r²SCAN run on amorphous InGaZnO4 with a low mass density of 5.24 g cm⁻³, O atom (bonded to 2 In and 2 Zn; 3.18 Å from the defect) at interstitial H (charge +1; as a hydroxyl; nearest metals Ga at 2.3 Å, Zn at 2.6 Å, Zn at 2.8 Å, Ga at 3.3 Å and In at 3.5 Å) (remark: not checked against measurements; a learned potential made the glass; without the cell's charged background, about 0.2 eV higher per unit of positive charge; with the core hole its sign may differ) finished: initial-state O 1s binding-energy shift (relative to its element's mean in the defect-free film) = -0.01 eV, initial-state O 1s binding-energy shift (relative to the same atom without the defect) = 0.04 eV
HSE06 run on α-quartz silica, As_O center, ground-state structure at each charge state q (remark: the spin is unsure; not checked against measurements) finished: lowest principal value of the elastic dipole (positive if it expands the crystal) (charge +1, Fermi level at the valence band top) = -4.2 eV, middle principal value of the elastic dipole (positive if it expands the crystal) (charge +1, Fermi level at the valence band top) = 4.0 eV, highest principal value of the elastic dipole (positive if it expands the crystal) (charge +1, Fermi level at the valence band top) = 9.9 eV